{"formula": "Hf2CTe", "sg": "P63/mmc", "xc": "DFT-r2SCAN", "absorption cross section per unit volume of a small sphere in water from 400 to 700 nm [μm²/μm³]": 18, "absorption cross section per unit volume of a small sphere in water from 700 to 1350 nm [μm²/μm³]": 5.9}
{"formula": "hexagonal Zr-Ni-Au compound Zr6NiAu2", "sg": "No. 189", "xc": "DFT-r2SCAN", "absorption cross section per unit volume of a small sphere in water from 400 to 700 nm [μm²/μm³]": 16, "absorption cross section per unit volume of a small sphere in water from 700 to 1350 nm [μm²/μm³]": 5.0}
{"formula": "hexagonal lanthanum nickel platinum boride (LaNi3PtB)", "sg": "No. 191", "xc": "DFT-r2SCAN", "absorption cross section per unit volume of a small sphere in water from 400 to 700 nm [μm²/μm³]": 13, "absorption cross section per unit volume of a small sphere in water from 700 to 1350 nm [μm²/μm³]": 4.9}
{"formula": "Hf2Al3Si2", "sg": "C2/m", "xc": "DFT-r2SCAN", "absorption cross section per unit volume of a small sphere in water from 400 to 700 nm [μm²/μm³]": 10, "absorption cross section per unit volume of a small sphere in water from 700 to 1350 nm [μm²/μm³]": 4.9}
{"formula": "orthorhombic Ta-Mo compound Ta3Mo13", "sg": "No. 38", "xc": "DFT-r2SCAN", "absorption cross section per unit volume of a small sphere in water from 400 to 700 nm [μm²/μm³]": 9.7, "absorption cross section per unit volume of a small sphere in water from 700 to 1350 nm [μm²/μm³]": 4.0}
{"formula": "Cu5ZnAl2", "sg": "P4/mmm", "xc": "DFT-r2SCAN", "absorption cross section per unit volume of a small sphere in water from 400 to 700 nm [μm²/μm³]": 21, "absorption cross section per unit volume of a small sphere in water from 700 to 1350 nm [μm²/μm³]": 1.2}
{"formula": "B2 CoAl", "sg": "Pm-3m", "xc": "DFT-r2SCAN", "absorption cross section per unit volume of a small sphere in water from 400 to 700 nm [μm²/μm³]": 18, "absorption cross section per unit volume of a small sphere in water from 700 to 1350 nm [μm²/μm³]": 6.3}
{"formula": "rhombohedral magnesium gold arsenide (Mg4Au3As)", "sg": "No. 166", "xc": "DFT-r2SCAN", "absorption cross section per unit volume of a small sphere in water from 400 to 700 nm [μm²/μm³]": 17, "absorption cross section per unit volume of a small sphere in water from 700 to 1350 nm [μm²/μm³]": 2.4}
{"formula": "tetragonal Hf-Ti-Zn compound HfTiZn", "sg": "No. 107", "xc": "DFT-r2SCAN", "absorption cross section per unit volume of a small sphere in water from 400 to 700 nm [μm²/μm³]": 13, "absorption cross section per unit volume of a small sphere in water from 700 to 1350 nm [μm²/μm³]": 4.5}
{"formula": "orthorhombic americium silicide (Am3Si4)", "sg": "No. 71", "xc": "DFT-r2SCAN", "absorption cross section per unit volume of a small sphere in water from 400 to 700 nm [μm²/μm³]": 14, "absorption cross section per unit volume of a small sphere in water from 700 to 1350 nm [μm²/μm³]": 5.3}
{"formula": "cubic Ti-In compound Ti3In", "sg": "No. 221", "xc": "DFT-r2SCAN", "absorption cross section per unit volume of a small sphere in water from 400 to 700 nm [μm²/μm³]": 16, "absorption cross section per unit volume of a small sphere in water from 700 to 1350 nm [μm²/μm³]": 3.5}
{"formula": "MgNi12B5", "sg": "Immm", "xc": "DFT-r2SCAN", "absorption cross section per unit volume of a small sphere in water from 400 to 700 nm [μm²/μm³]": 18, "absorption cross section per unit volume of a small sphere in water from 700 to 1350 nm [μm²/μm³]": 4.4}
{"formula": "monoclinic Mo-Rh-Ir compound Mo4Rh3Ir2", "sg": "No. 12", "xc": "DFT-r2SCAN", "absorption cross section per unit volume of a small sphere in water from 400 to 700 nm [μm²/μm³]": 7.3, "absorption cross section per unit volume of a small sphere in water from 700 to 1350 nm [μm²/μm³]": 2.5}
{"formula": "RhIrCuSn", "sg": "F-43m", "xc": "DFT-r2SCAN", "absorption cross section per unit volume of a small sphere in water from 400 to 700 nm [μm²/μm³]": 18, "absorption cross section per unit volume of a small sphere in water from 700 to 1350 nm [μm²/μm³]": 5.8}
{"formula": "tetragonal Ti-Pd-In compound TiPd5In2", "sg": "No. 139", "xc": "DFT-r2SCAN", "absorption cross section per unit volume of a small sphere in water from 400 to 700 nm [μm²/μm³]": 11, "absorption cross section per unit volume of a small sphere in water from 700 to 1350 nm [μm²/μm³]": 3.3}
{"formula": "monoclinic manganese gallium nitride (Mn2GaN)", "sg": "No. 12", "xc": "DFT-r2SCAN", "absorption cross section per unit volume of a small sphere in water from 400 to 700 nm [μm²/μm³]": 16, "absorption cross section per unit volume of a small sphere in water from 700 to 1350 nm [μm²/μm³]": 5.0}
{"formula": "monoclinic Ba-Ga-Sn compound Ba3Ga2Sn4", "sg": "No. 12", "xc": "DFT-r2SCAN", "absorption cross section per unit volume of a small sphere in water from 400 to 700 nm [μm²/μm³]": 12, "absorption cross section per unit volume of a small sphere in water from 700 to 1350 nm [μm²/μm³]": 5.9}
{"formula": "tetragonal Mg-Ti-Zn compound Mg4TiZn5", "sg": "No. 123", "xc": "DFT-r2SCAN", "absorption cross section per unit volume of a small sphere in water from 400 to 700 nm [μm²/μm³]": 11, "absorption cross section per unit volume of a small sphere in water from 700 to 1350 nm [μm²/μm³]": 2.7}
{"formula": "monoclinic Y-Pt-Ga compound Y3Pt7Ga4", "sg": "No. 12", "xc": "DFT-r2SCAN", "absorption cross section per unit volume of a small sphere in water from 400 to 700 nm [μm²/μm³]": 15, "absorption cross section per unit volume of a small sphere in water from 700 to 1350 nm [μm²/μm³]": 5.6}
{"formula": "SrFeAl9", "sg": "P63/mmc", "xc": "DFT-r2SCAN", "absorption cross section per unit volume of a small sphere in water from 400 to 700 nm [μm²/μm³]": 9.1, "absorption cross section per unit volume of a small sphere in water from 700 to 1350 nm [μm²/μm³]": 3.4}
{"formula": "monoclinic mercury gallium bromide (Hg2GaBr)", "sg": "No. 11", "xc": "r2SCAN+rVV10", "absorption cross section per unit volume of a small sphere in water from 400 to 700 nm [μm²/μm³]": 12, "absorption cross section per unit volume of a small sphere in water from 700 to 1350 nm [μm²/μm³]": 4.5}
{"formula": "orthorhombic niobium nitride (Nb2N3)", "sg": "No. 62", "xc": "DFT-r2SCAN", "absorption cross section per unit volume of a small sphere in water from 400 to 700 nm [μm²/μm³]": 7.3, "absorption cross section per unit volume of a small sphere in water from 700 to 1350 nm [μm²/μm³]": 3.3}
{"formula": "monoclinic YbBO2(OH)", "sg": "No. 14", "xc": "DFT-r2SCAN", "absorption cross section per unit volume of a small sphere in water from 400 to 700 nm [μm²/μm³]": 10, "absorption cross section per unit volume of a small sphere in water from 700 to 1350 nm [μm²/μm³]": 2.7}
{"formula": "Mg3InGa2", "sg": "P4/mmm", "xc": "DFT-r2SCAN", "absorption cross section per unit volume of a small sphere in water from 400 to 700 nm [μm²/μm³]": 8.2, "absorption cross section per unit volume of a small sphere in water from 700 to 1350 nm [μm²/μm³]": 2.2}
{"formula": "tetragonal Ta-Nb-Zn compound TaNbZn2", "sg": "No. 123", "xc": "DFT-r2SCAN", "absorption cross section per unit volume of a small sphere in water from 400 to 700 nm [μm²/μm³]": 12, "absorption cross section per unit volume of a small sphere in water from 700 to 1350 nm [μm²/μm³]": 6.1}
{"formula": "tetragonal Y-Co-Ag compound Y4CoAg3", "sg": "No. 123", "xc": "DFT-r2SCAN", "absorption cross section per unit volume of a small sphere in water from 400 to 700 nm [μm²/μm³]": 26, "absorption cross section per unit volume of a small sphere in water from 700 to 1350 nm [μm²/μm³]": 9.6}
{"formula": "orthorhombic Au-Zn-Al compound Au3Zn2Al", "sg": "No. 65", "xc": "DFT-r2SCAN", "absorption cross section per unit volume of a small sphere in water from 400 to 700 nm [μm²/μm³]": 10, "absorption cross section per unit volume of a small sphere in water from 700 to 1350 nm [μm²/μm³]": 3.1}
{"formula": "monoclinic calcium yttrium zirconium nitride (CaY2Zr3N6)", "sg": "No. 12", "xc": "DFT-r2SCAN", "absorption cross section per unit volume of a small sphere in water from 400 to 700 nm [μm²/μm³]": 8.5, "absorption cross section per unit volume of a small sphere in water from 700 to 1350 nm [μm²/μm³]": 35}
{"formula": "orthorhombic Ca-Pt compound Ca4Pt", "sg": "No. 64", "xc": "r2SCAN+rVV10", "absorption cross section per unit volume of a small sphere in water from 400 to 700 nm [μm²/μm³]": 63, "absorption cross section per unit volume of a small sphere in water from 700 to 1350 nm [μm²/μm³]": 6.0}
{"formula": "rhombohedral Rh-Au-Zn compound RhAu6Zn12", "sg": "No. 166", "xc": "DFT-r2SCAN", "absorption cross section per unit volume of a small sphere in water from 400 to 700 nm [μm²/μm³]": 12, "absorption cross section per unit volume of a small sphere in water from 700 to 1350 nm [μm²/μm³]": 3.2}
{"formula": "tetragonal Hf-Au compound HfAu2", "sg": "No. 139", "xc": "DFT-r2SCAN", "absorption cross section per unit volume of a small sphere in water from 400 to 700 nm [μm²/μm³]": 11, "absorption cross section per unit volume of a small sphere in water from 700 to 1350 nm [μm²/μm³]": 5.8}
{"formula": "monoclinic La-Ir-Pd compound La4IrPd", "sg": "No. 11", "xc": "DFT-r2SCAN", "absorption cross section per unit volume of a small sphere in water from 400 to 700 nm [μm²/μm³]": 22, "absorption cross section per unit volume of a small sphere in water from 700 to 1350 nm [μm²/μm³]": 5.1}